Simulation summary

| Formula | Case | Method | Remark | log10 γ (reaction probability per gas-phase collision with the surface, no blocking by the layer, 300 °C) |
|---|---|---|---|---|
| the reaction SiH2Cl2* → SiHCl2* + H* on Si-terminated tetragonal WSi2(112) precovered with 14.5 F per nm² | 1.24 nm² cell | harmonic transition-state theory on optB88-vdW//rev-vdW-DF2 | the same calculation in rev-vdW-DF2 missed its lab check on clean surfaces' barriers; the layer has a lower arrangement that the search missed; the surface itself rearranges; counts from the reactant's rearranged layer; may include a further rebuilding of the surface | -12.7 |